First-principles data

HSE06 on r2SCAN geometries predicts that an O atom (bonded to 1 In and 2 Ga; 3.06 Å from the defect) at an O vacancy holding one H (charge +1; as H on metal; the missing O was bonded to 2 In and 1 Zn; nearest metals In at 1.9 Å, In at 2.0 Å, In at 3.2 Å, Zn at 3.4 Å and In at 3.4 Å) in low-density a-InGaZnO4 (ρ = 5.53 g/cm³) (remark: such values missed their lab check; a learned potential made the glass; includes a lasting rearrangement of the glass) has a nuclear quadrupole coupling constant C_Q of ¹⁷O of 6.31 MHz.

r2SCAN gives an O atom (bonded to 3 In at 2.04 to 2.08 Å) in amorphous In2O3 (defect-free, quenched sample 3) (remark: such values missed their lab check; a learned potential made the glass) a nuclear quadrupole coupling constant C_Q of ¹⁷O of 5.66 MHz and a η (EFG) of 0.46.

LAK on r2SCAN geometries gives an O atom (bonded to 1 In and 3 Zn at 1.97 to 2.12 Å) in amorphous InGaZnO_x (In/Ga/Zn molar ratio 5/1/6) (defect-free quenched configuration #1) (remark: such values missed their lab check; a learned potential made the glass) a nuclear quadrupole coupling constant C_Q of ¹⁷O of 3.06 MHz.

HSE06 on r2SCAN geometries predicts that an O atom (bonded to 2 Ga and 1 Zn; 2.58 Å from the defect) at interstitial H (charge -1; as a hydroxyl; nearest metals Zn at 2.5 Å, Ga at 2.5 Å, In at 2.7 Å, Ga at 2.8 Å and Ga at 2.8 Å) in amorphous InGaZnO_x (In/Ga/Zn molar ratio 2/2/1) (remark: such values missed their lab check; a learned potential made the glass; metals trap two of the electrons, and in HSE06 such forms are almost never as stable as charge +1) has a nuclear quadrupole coupling constant C_Q of ¹⁷O of 5.63 MHz.

LAK on r2SCAN geometries predicts that an O atom (bonded to 3 In; 1.79 Å from the defect) at interstitial H (charge +1; as a hydroxyl; nearest metals In at 2.5 Å, In at 2.7 Å, In at 2.7 Å, In at 2.9 Å and Ga at 2.9 Å) in amorphous InGaZnO_x (In/Ga/Zn molar ratio 3/2/1) (remark: such values missed their lab check; a learned potential made the glass) has a nuclear quadrupole coupling constant C_Q of ¹⁷O of 4.50 MHz.

LAK on r2SCAN geometries predicts that an O atom (bonded to 1 In, 1 Ga and 1 Zn; 3.88 Å from the defect) at interstitial H (charge +1; as a hydroxyl; nearest metals Zn at 2.3 Å, Zn at 2.3 Å, Zn at 2.7 Å, Zn at 2.7 Å and Ga at 2.8 Å) in amorphous InGaZnO_x (In/Ga/Zn molar ratio 2/1/3) (remark: such values missed their lab check; a learned potential made the glass; the sign means little, as η is near 1) has a nuclear quadrupole coupling constant C_Q of ¹⁷O of 3.73 MHz.

r2SCAN predicts that an O atom (bonded to 4 In; 3.98 Å from the defect) (the lower in coupling of 2 such) at an O vacancy holding two H (charge +2; as one H on metal and a hydroxyl; the missing O was bonded to 1 In and 2 Ga; nearest metals Ga at 1.7 Å, Ga at 2.2 Å, In at 2.4 Å, In at 3.2 Å and Ga at 3.4 Å) in amorphous indium-gallium oxide (3:1 In:Ga) (remark: such values missed their lab check; a learned potential made the glass; includes a lasting rearrangement of the glass) has a nuclear quadrupole coupling constant C_Q of ¹⁷O of -1.34 MHz and a η (EFG) of 0.36.

r2SCAN gives an O atom (bonded to 3 In at 2.02 to 2.09 Å) in amorphous InGaZnO_x (In/Ga/Zn molar ratio 10/1/1) (defect-free quenched configuration #4) (remark: such values missed their lab check; a learned potential made the glass) a nuclear quadrupole coupling constant C_Q of ¹⁷O of 4.84 MHz and a η (EFG) of 0.30.

HSE06 on r2SCAN geometries gives an O atom (bonded to 3 Ga at 1.87 to 1.98 Å) in Ga2O3 (amorphous) (defect-free quenched configuration #3) (remark: such values missed their lab check; a learned potential made the glass) a nuclear quadrupole coupling constant C_Q of ¹⁷O of 5.03 MHz.

LAK on r2SCAN geometries predicts that an O atom (bonded to 2 In and 1 Zn; 2.89 Å from the defect) at an O vacancy holding one H (charge +1; as H on metal; the missing O was bonded to 2 In and 1 Zn; nearest metals In at 2.0 Å, Zn at 2.1 Å, In at 2.2 Å, In at 3.1 Å and Zn at 3.7 Å) in amorphous indium-zinc oxide (1:1 In:Zn) (remark: such values missed their lab check; a learned potential made the glass) has a nuclear quadrupole coupling constant C_Q of ¹⁷O of 5.52 MHz.

r2SCAN gives an O atom (bonded to 2 In and 1 Ga; to 2 In and 2 Ga without the defect; 3.57 Å from the defect) at interstitial H (charge +1; as a hydroxyl; nearest metals In at 2.5 Å, In at 2.8 Å, In at 2.9 Å, In at 3.1 Å and In at 3.1 Å) in amorphous InGaZnO_x (In/Ga/Zn molar ratio 3/1/1) (remark: such values missed their lab check; a learned potential made the glass) a nuclear quadrupole coupling constant C_Q of ¹⁷O of 4.64 MHz and a η (EFG) of 0.51.

HSE06 on r2SCAN geometries gives an O atom (bonded to 1 In and 2 Ga at 1.83 to 2.13 Å) in amorphous In-Ga-Zn oxide (In:Ga:Zn = 2:1:1) (defect-free, quenched sample 6) (remark: such values missed their lab check; a learned potential made the glass) a nuclear quadrupole coupling constant C_Q of ¹⁷O of 5.43 MHz.

LAK on r2SCAN geometries predicts that an O atom (bonded to 2 Ga and 1 Zn; 2.65 Å from the defect) at interstitial H (charge -1; as a hydroxyl; nearest metals Ga at 2.5 Å, Zn at 2.6 Å, Zn at 2.6 Å, In at 2.6 Å and Zn at 2.7 Å) in amorphous InGaZnO_x (In/Ga/Zn molar ratio 1/1/4) (remark: such values missed their lab check; a learned potential made the glass; it may ionize in a larger cell; metals trap two of the electrons, and in HSE06 such forms are almost never as stable as charge +1) has a nuclear quadrupole coupling constant C_Q of ¹⁷O of 5.01 MHz.

r2SCAN with semicore states gives an O atom (bonded to 1 In, 1 Ga and 1 Zn at 1.84 to 2.05 Å) in amorphous In-Ga-Zn oxide (In:Ga:Zn = 1:2:1) (defect-free, quenched sample 2) (remark: such values missed their lab check; a learned potential made the glass) a nuclear quadrupole coupling constant C_Q of ¹⁷O of 5.60 MHz.

r2SCAN with semicore states predicts that an O atom (bonded to 2 In and 2 Zn at 1.94 to 2.16 Å) in amorphous InGaZnO_x (In/Ga/Zn molar ratio 3/1/2) (defect-free quenched configuration #5) (remark: such values missed their lab check; a learned potential made the glass) has a nuclear quadrupole coupling constant C_Q of ¹⁷O of -1.80 MHz.

r2SCAN with semicore states gives an O atom (bonded to 1 In, 1 Ga and 1 Zn at 1.85 to 2.08 Å) (the higher in coupling of 2 such) in amorphous InGaZnO_x (In/Ga/Zn molar ratio 1/3/2) (defect-free quenched configuration #4) (remark: such values missed their lab check; a learned potential made the glass) a nuclear quadrupole coupling constant C_Q of ¹⁷O of 5.14 MHz.

LAK on r2SCAN geometries predicts that an O atom (of a hydroxyl; neighbours In at 2.24 Å (which has 6 O), In at 2.25 Å (6 O), In at 2.46 Å (5 O); H at 0.972 Å; 0.97 Å from the defect) at an O vacancy holding two H (charge +2; as one H on metal and a hydroxyl; the missing O was bonded to 4 In; nearest metals In at 2.1 Å, In at 2.2 Å, In at 2.3 Å, In at 2.7 Å and In at 3.6 Å) in amorphous InGaZnO_x (In/Ga/Zn molar ratio 4/1/1) (remark: such values missed their lab check; a learned potential made the glass; includes a lasting rearrangement of the glass) has a nuclear quadrupole coupling constant C_Q of ¹⁷O of -6.43 MHz and a η (EFG) of 0.38.

r2SCAN predicts that an O atom (bonded to 3 In and 1 Zn at 1.95 to 2.55 Å) in amorphous indium-zinc oxide (2:1 In:Zn) (defect-free quenched configuration #2) (remark: such values missed their lab check; a learned potential made the glass) has a nuclear quadrupole coupling constant C_Q of ¹⁷O of 2.52 MHz and a η (EFG) of 0.81.

LAK on r2SCAN geometries gives an O atom (bonded to 4 In; 3.94 Å from the defect) at an O vacancy (charge 0; the missing O was bonded to 3 In and 1 Zn; nearest metals In at 1.8 Å, Zn at 1.8 Å, In at 2.5 Å, In at 3.1 Å and Zn at 3.6 Å) in amorphous InGaZnO_x (In/Ga/Zn molar ratio 4/2/3) (remark: such values missed their lab check; a learned potential made the glass) a nuclear quadrupole coupling constant C_Q of ¹⁷O of 2.10 MHz.

r2SCAN with semicore states predicts that an O atom (bonded to 1 Ga and 2 Zn at 1.79 to 1.95 Å) in amorphous InGaZnO_x (In/Ga/Zn molar ratio 1/3/6) (defect-free quenched configuration #2) (remark: such values missed their lab check; a learned potential made the glass; the sign means little, as η is near 1) has a nuclear quadrupole coupling constant C_Q of ¹⁷O of 4.12 MHz.

HSE06 on r2SCAN geometries gives an O atom (neighbours Zn at 1.97 Å (which has 4 O), Zn at 2.01 Å (3 O), Zn at 2.03 Å (4 O), In at 2.17 Å (6 O); 3.1 Å from the defect) at an O vacancy (charge 0; the missing O was bonded to 1 Ga and 2 Zn; nearest metals Ga at 1.5 Å, Zn at 1.6 Å, Zn at 2.0 Å, Zn at 3.5 Å and Zn at 3.6 Å) in amorphous InGaZnO_x (In/Ga/Zn molar ratio 1/1/2) (remark: such values missed their lab check; a learned potential made the glass) a nuclear quadrupole coupling constant C_Q of ¹⁷O of 1.64 MHz and a η (EFG) of 0.88.

HSE06 on r2SCAN geometries predicts that an O atom (bonded to 2 Ga and 1 Zn; 2.85 Å from the defect) at an O vacancy holding one H (charge +1; as H on metal; the missing O was bonded to 3 Ga; nearest metals Ga at 1.7 Å, Ga at 1.8 Å, Ga at 2.2 Å, Ga at 3.5 Å and Ga at 3.5 Å) in amorphous gallium-zinc oxide (5:1 Ga:Zn) (remark: such values missed their lab check; a learned potential made the glass) has a nuclear quadrupole coupling constant C_Q of ¹⁷O of 5.18 MHz.

LAK on r2SCAN geometries gives an O atom (bonded to 4 Zn at 1.96 to 2.06 Å) in amorphous In-Zn oxide (In:Zn = 1:5) (defect-free, quenched sample 2) (remark: such values missed their lab check; a learned potential made the glass) a nuclear quadrupole coupling constant C_Q of ¹⁷O of 2.66 MHz.

LAK on r2SCAN geometries predicts that an O atom (bonded to 1 In and 2 Ga; 3.93 Å from the defect) at interstitial H (charge +1; as a hydroxyl; nearest metals Ga at 2.4 Å, Ga at 2.5 Å, In at 2.7 Å, Ga at 2.8 Å and Ga at 3.0 Å) in amorphous indium-gallium oxide (1:5 In:Ga) (remark: such values missed their lab check; a learned potential made the glass) has a nuclear quadrupole coupling constant C_Q of ¹⁷O of 3.72 MHz.